Simulation summary

At the r2SCAN level, the (010) surface of clinoenstatite (MgSiO3) (space group P21/c) shows a surface formation energy of 1.21 J/m^2. According to r2SCAN, NdPr2Si2(3 0 1) (space group P4/mbm, No. 127) has a surface formation energy of 1.08 J/m^2. At the r2SCAN+rVV10 level, ZnAl(HAsO4)(AsO4)·2H2O(0 0 1) (space group P21, No. 4) shows a surface formation energy of 0.53 J/m^2. According to r2SCAN, the (021) surface of RuSi15B8P8 (space group C2) (remark: may be polar) has a surface formation energy of 1.69 J/m^2. According to r2SCAN, the (111) surface of FeNiCuGe2 (space group Pmma) has a surface formation energy of 1.42 J/m^2. According to r2SCAN, Nb3Sc2Si3(0 1 1) (space group Amm2, No. 38) has a surface formation energy of 2.11 J/m^2. According to r2SCAN, Nb7Ga8PO32(1 1 0) (space group Cm, No. 8) (remark: perhaps lowered by a distortion) has a surface formation energy of 0.86 J/m^2. According to r2SCAN+rVV10, HgMg2Se3(3 3 -1) (space group Cc, No. 9) has a surface formation energy of 0.51 J/m^2. At the r2SCAN level, Pt6MnSc(0 0 1) (space group P4/mmm, No. 123) shows a surface formation energy of 2.05 J/m^2. At the r2SCAN level, ZnSc3N(1 1 0) (space group Pm-3m, No. 221) shows a surface formation energy of 1.72 J/m^2. According to r2SCAN+rVV10, Zn2SrSb2(0001) (space group P-3m1, No. 164) has a surface formation energy of 0.46 J/m^2. At the r2SCAN level, Zr5Ge4(1 1 0) (space group P41212, No. 92) shows a surface formation energy of 1.65 J/m^2. According to r2SCAN, Ir2Nb2Pr(0 0 1) (space group I4/mmm, No. 139) has a surface formation energy of 1.69 J/m^2. At the r2SCAN+rVV10 level, the (102) surface of Cu2BeGeTe4 (space group I-42m) shows a surface formation energy of 0.55 J/m^2. According to r2SCAN, ScGe2(1 3 1) (space group Cmcm, No. 63) has a surface formation energy of 1.14 J/m^2. At the r2SCAN level, the (10-10) surface of AgCuGa2O4 (space group P-6m2) shows a surface formation energy of 0.88 J/m^2. At the r2SCAN level, sulvanite NbCu3Te4(1 0 0) (space group P-43m, No. 215) (remark: may be polar) shows a surface formation energy of 0.53 J/m^2. At the r2SCAN level, the (110) surface of Sr3Ga2O6 (space group P21) shows a surface formation energy of 0.80 J/m^2. According to r2SCAN, the (101) surface of V2RuGe (space group Ama2) has a surface formation energy of 2.26 J/m^2. According to r2SCAN, Ga16Ag15RbSe24S8(1 -1 0) (space group P1, No. 1) has a surface formation energy of 0.37 J/m^2. At the r2SCAN level, Ca3TeO6(12-32) (space group R-3, No. 148) shows a surface formation energy of 1.27 J/m^2. At the r2SCAN level, CrV8(1 0 1) (space group I4/mmm, No. 139) shows a surface formation energy of 2.61 J/m^2. According to r2SCAN, the (211) surface of TcSi (space group P213) has a surface formation energy of 2.65 J/m^2. At the r2SCAN level, the (011) surface of SrCaAl4O8 (space group Imm2) shows a surface formation energy of 1.49 J/m^2. According to r2SCAN, Cr2SiO4(1 3 1) (space group Fddd, No. 70) has a surface formation energy of 1.10 J/m^2. At the r2SCAN+U level, Sc2MnNiO6(1 1 1) (space group P21/c, No. 14) shows a surface formation energy of 1.47 J/m^2. At the r2SCAN level, Co2Fe3(0001) (space group R-3m, No. 166) shows a surface formation energy of 2.62 J/m^2. At the r2SCAN level, Pt4PrB(10-10) (space group P6/mmm, No. 191) shows a surface formation energy of 1.61 J/m^2. According to r2SCAN, AlCr2TiC2(10-12) (space group P63/mmc, No. 194) has a surface formation energy of 2.26 J/m^2. According to r2SCAN, Bi3Au2Na3(0 4 1) (space group Cmcm, No. 63) has a surface formation energy of 0.35 J/m^2. According to r2SCAN, Ti7Zn16PbO32(0 2 1) (space group C2/m, No. 12) has a surface formation energy of 1.09 J/m^2. At the r2SCAN level, Ir7Fe5(0 4 1) (space group Cmmm, No. 65) shows a surface formation energy of 2.50 J/m^2.